Computed values

r2SCAN gives Zn3PI3 (#6) (remark: without LO-TO splitting) a highest Γ-point phonon frequency of 380 cm-1.